When Ti2HgZnO6 (space group R3) is calculated with DFT (LDA) (remark: doubtful), the effective mass of electrons is 1.62 m_0. When AgCuBeSiS4 (space group I-4) is calculated with DFT (LDA) (remark: doubtful), the effective mass of electrons is 0.48 m_0.